First-principles data

a freestanding ZrO₂ membrane with (001) faces and 6 cation layers, derived from the antipolar orthorhombic Pbca polymorph (H₂O adsorbed on both surfaces at 2 per 53 Å² each, indexed to lattice parameters 10.1, 5.3 and 5.1 Å) was studied in r2SCAN+rVV10 (remark: not checked against measurements; the bare film is only metastable; sensitive to the arrangement of H), where its IP − IP_bare (each from the bulk valence band edge and averaged over both faces) equals -0.76 eV. a freestanding Hf₀.₅Zr₀.₅O₂ membrane with (011) faces and 8 cation layers, derived from the polar oIII polymorph (Pca2_1) (polar axis [001], Hf planes alternating with Zr planes, O → 2 F substitution at a coverage of 3 per 37 Å² on each surface) was studied in r2SCAN+rVV10 (remark: not checked against measurements; the bare film is only metastable), where its IP − IP_bare (each from the bulk valence band edge and averaged over both faces) equals 3.00 eV.